First-principles data

compound & space group & method & remark & result \\
\hline
solid solution of 10 mol% SnSe in SnS, Na-doped at a level of 10^18.55 cm⁻³, after growth at 400 °C with anion share 0.85 & - & VASP (PBEsol) & - & base-10 logarithm of the hole concentration per cm³ 19.17; thermal ionisation energy of the acceptor 0.00140 eV; log10 dopant solubility [cm^-3] 20.28; chemical-potential supersaturation -0.419 eV \\
ScHf$_{10}$N$_{12}$ (22-1) surface & C2/m, no. 12 & r²SCAN & - & E$_{surf}$ 1.77 J/m² \\
NaSi$_2$H & P3m1, no. 156 & r2SCAN+rVV10 & - & magnetic moment 0.00 Bohr magnetons per atom \\
HT-YbPdSb (210) surface & - & RPBE & - & RPBE dissociative adsorption energy of CH$_4$ (adjacent fragments) 1.38 eV \\
L12 NbRu$_3$ (110) surface & Pm-3m, no. 221 & GGA-PBE & - & E$_{surf}$ 2.55 J/m² \\
Nb$_3$Au$_2$ (110) surface & I4/mmm, no. 139 & r2SCAN+rVV10 & - & workfunction 4.76 eV \\
SmCuAs$_2$ (102) surface & P4/nmm, no. 129 & r²SCAN & on (102) & r2SCAN NH$_3$(g) dissociative chemisorption barrier 0.00 eV \\
Rh$_3$Ga$_3$Ge$_4$ & R-3m, no. 166 & r²SCAN & - & density 8.20 g/cm³; energy relative to the most stable decomposition products 96 meV per atom; cohesive energy 4.39 eV per atom; total density of states (TDOS) at E$_F$ 0.24 per eV per atom \\